Relaxed structures from a DFT study of GeH4 adsorbed on bare GaAs(110)

They can include metastable forms and reference structures, such as a clean host or a free molecule. Learned potentials proposed many of the starting structures, and made any amorphous part.

A slab (As30Ga30GeH4), relaxed in r2SCAN+rVV10 with the first 24 atoms held:
65
Lattice="11.9803 0 0 0 11.2952 0 0 0 25" pbc="T T F"
As 1.997 1.584 5
As 5.99 1.583 5.001
As 9.984 1.584 5
As 1.997 7.231 5
As 5.99 7.231 5
As 9.984 7.231 5
Ga 0 0.397 5.671
Ga 3.993 0.396 5.671
Ga 7.987 0.396 5.671
Ga 0 6.044 5.671
Ga 3.993 6.044 5.671
Ga 7.987 6.044 5.671
Ga 1.996 2.787 7.159
Ga 5.99 2.787 7.159
Ga 9.984 2.787 7.159
As 0 4.211 7.239
As 3.993 4.21 7.239
As 7.987 4.21 7.239
Ga 1.997 8.434 7.158
Ga 5.99 8.434 7.159
Ga 9.984 8.434 7.158
As 0 9.858 7.238
As 3.994 9.858 7.238
As 7.987 9.858 7.238
As 1.996 1.43 9.231
As 5.99 1.429 9.23
As 9.985 1.433 9.232
Ga 0 5.645 9.234
Ga 7.986 5.645 9.234
Ga 3.993 5.65 9.227
As 1.995 7.081 9.232
As 5.991 7.081 9.232
As 9.983 7.08 9.232
Ga 0 11.291 9.233
Ga 3.992 11.29 9.234
Ga 7.989 11.294 9.231
As 0.002 4.212 11.23
As 3.994 4.217 11.206
As 7.984 4.212 11.232
As 0.003 9.857 11.228
As 3.99 9.851 11.226
As 7.985 9.859 11.223
Ga 2.003 2.791 11.298
Ga 5.984 2.791 11.296
Ga 9.983 2.792 11.301
Ga 1.995 8.422 11.314
Ga 5.99 8.432 11.306
Ga 9.984 8.439 11.302
Ga 3.987 0.392 12.787
Ga 7.991 0.398 12.787
Ga 11.977 0.4 12.788
Ga 0.003 6.047 12.799
Ga 7.987 6.051 12.797
Ga 3.999 5.975 12.87
As 1.996 1.586 13.46
As 5.985 1.577 13.453
As 9.982 1.589 13.463
As 2 7.226 13.469
As 5.992 7.239 13.457
As 9.986 7.236 13.462
H 4.008 4.518 14.329
H 6.055 4.466 15.72
Ge 4.542 4.416 15.787
H 4.025 3.098 16.334
H 3.976 5.608 16.541

A slab (As30Ga30GeH4), relaxed in r2SCAN+rVV10 with the first 24 atoms held:
65
Lattice="11.9803 0 0 0 11.2952 0 0 0 25" pbc="T T F"
As 1.997 1.584 5
As 5.99 1.583 5.001
As 9.984 1.584 5
As 1.997 7.231 5
As 5.99 7.231 5
As 9.984 7.231 5
Ga 0 0.397 5.671
Ga 3.993 0.396 5.671
Ga 7.987 0.396 5.671
Ga 0 6.044 5.671
Ga 3.993 6.044 5.671
Ga 7.987 6.044 5.671
Ga 1.996 2.787 7.159
Ga 5.99 2.787 7.159
Ga 9.984 2.787 7.159
As 0 4.211 7.239
As 3.993 4.21 7.239
As 7.987 4.21 7.239
Ga 1.997 8.434 7.158
Ga 5.99 8.434 7.159
Ga 9.984 8.434 7.158
As 0 9.858 7.238
As 3.994 9.858 7.238
As 7.987 9.858 7.238
Ga 3.993 0.003 9.227
As 1.995 1.433 9.233
As 5.991 1.433 9.232
As 9.984 1.432 9.232
Ga 0.001 5.644 9.234
Ga 3.992 5.642 9.234
Ga 7.989 5.646 9.231
As 1.997 7.078 9.231
As 5.99 7.076 9.23
As 9.985 7.081 9.232
Ga 0.001 11.292 9.233
Ga 7.986 11.293 9.234
As 0.004 4.209 11.228
As 3.99 4.203 11.226
As 7.986 4.211 11.223
As 0.002 9.859 11.23
As 3.995 9.864 11.206
As 7.985 9.86 11.232
Ga 1.996 2.774 11.315
Ga 5.991 2.785 11.306
Ga 9.985 2.791 11.302
Ga 2.003 8.439 11.298
Ga 5.984 8.438 11.296
Ga 9.984 8.439 11.301
Ga 0.004 0.399 12.799
Ga 7.988 0.403 12.796
Ga 3.987 6.039 12.787
Ga 7.992 6.045 12.787
Ga 11.978 6.047 12.789
Ga 4 0.327 12.87
As 2.001 1.577 13.47
As 5.994 1.592 13.457
As 9.986 1.588 13.462
As 1.996 7.234 13.46
As 5.986 7.224 13.452
As 9.983 7.237 13.463
H 4.016 10.165 14.33
H 6.08 10.104 15.695
Ge 4.567 10.062 15.782
H 4.052 8.747 16.338
H 4.017 11.259 16.541
